PbBrI (space group R-3m), biaxially strained by +2% in the (0001) plane, cell otherwise fixed / HSE06+D3 / calculated band gap 2.89 eV